{"compound": "the product complex of the gas-phase ligand exchange Rh(hfac)(CO)2 + Zn(C2H5)2 → Rh(C2H5)(CO)2 + Zn(C2H5)(hfac)", "system": "singlet; hfac: hexafluoroacetylacetonate", "method": "ωB97X-D3(BJ)", "Zn-O distance (bond that the reaction forms) [Å]": 1.97, "Zn-O Mayer bond order (bond that the reaction forms)": 0.92}
{"compound": "α-cristobalite SiO2(101) with 4.9 single silanols per nm²", "system": "band of the bend of OH bonded to Si (mixed with the Si-O stretch of OH bonded to Si; the 2nd highest in wavenumber of 3 such; one mode per cell) at the reacting site before the step Sn-O-H* + HfCl4 → Sn-O-HfCl3* + HCl (earlier: SnCl4 binds at O-H and loses Cl as HCl, then H2O replaces the grafted group's Cl with OH, releasing HCl (three times)), 1.6 nm² cell", "method": "PBEsol", "remark": "not checked against measurements; rough, from few k-points", "infrared intensity (per cell, summed over both in-plane directions) [km/mol]": 86}
{"compound": "monoclinic hafnium oxide", "system": "H–Sr complex (H_{i}–Sr_{Hf}), charge 0, spin 1/2, about C1 symmetry, nucleus: O with 1 O at 2.08 Å and 4 Hf at 2.18 to 2.44 Å, 2.08 Å from the atom with the most spin", "method": "PBEsol on HSE06 geometries", "remark": "this charge is never the stable one", "isotropic ¹⁷O hyperfine coupling a [MHz]": -60.3, "axial ¹⁷O hyperfine coupling b (A∥ = a + 2b) [MHz]": -60.8, "quadrupole coupling eQVzz/h of ¹⁷O [MHz]": -5.64, "net spin on the atom (in its Voronoi cell) [electrons]": 0.386}
{"compound": "ZrSi2", "space_group": "Cmcm", "system": "In migration by the vacancy mechanism, on Si's site, paired with a vacancy of Si, axes c < a < b", "method": "r2SCAN", "Bader charge of In (in the lowest state) [e]": -0.11, "magnetic moment of In (in the lowest state) [μB]": 0, "relaxation volume (in the lowest state) [Å³]": 3.3, "shortest In-Si distance (in the lowest state) [Å]": 2.69, "shortest In-Zr distance (in the lowest state) [Å]": 2.91}